{"formula": "ordered Ba2SiN2BrI0.5Cl0.5", "sg": "P1", "xc": "B3LYP", "calculated band gap E_g [eV]": 4.12}